Pb3Cu2Zn2P4 in P-3m1 | PET-OMat-S (machine-learned potential) | E_f: -0.08 eV/atom
Ti2NbWCo4Al4 in Cm | DFT-PBEsol | E_f: -0.31 eV/atom
tetragonal Rb2Cd2SbBi in P4mm | LAK (remark: doubtful: it includes the strain energy of another functional's geometry) | E_f: -0.45 eV/atom
rhombohedral Zr6CAs in R-3 | DFT-PBEsol | E_f: -0.42 eV/atom
rhombohedral Al3Cu4 in R3 | AM05 (remark: doubtful: it includes the strain energy of another functional's geometry) | E_f: -0.14 eV/atom
orthorhombic ordered Ga0.625Al0.375P in Amm2 | DFT (r2SCAN) | E_f: -0.60 eV/atom
orthorhombic SnGaFe2Mn4 in Pmmm | vdW-DF-cx (remark: doubtful: it includes the strain energy of another functional's geometry) | E_f: 0.12 eV/atom
In2STe2 in Imm2 | TPSS | E_f: -0.35 eV/atom
trigonal SnVTi2Se8 in P3m1 | rev-vdW-DF2 | E_f: -0.78 eV/atom
rhombohedral CAl4F6O in R3m | DFT (LDA) (remark: doubtful: it includes the strain energy of another functional's geometry) | E_f: -2.07 eV/atom
cubic Cd2AgSc in Fm-3m | DFT-PBEsol | E_f: -0.24 eV/atom
orthorhombic Ti2VZrSi4 in Pmmm | r2SCAN+rVV10 (remark: doubtful: it includes the strain energy of another functional's geometry) | E_f: -0.45 eV/atom